Q: What does LDA give for Al3PAs2 (space group I-4m2, No. 119)?
A: The calculated smallest direct gap is 1.741 eV.

Task: estimate the LDA result for a two-dimensional structure of zirconium tin telluride ZrSnTe4.
Answer: density of states within about 0.2 eV of the Fermi level 0.388 states/eV per atom

Q: What does PBEsol give for NaHP2O6 (space group R32, No. 155)?
A: The mean electron mass is 0.30 m_e.

Task: estimate the SevenNet-0 (machine-learned potential) result for intermetallic LuHf2Zr (space group Pmm2, No. 25).
Answer: lowest optical phonon at the zone centre (negative if imaginary) 38.87 cm⁻¹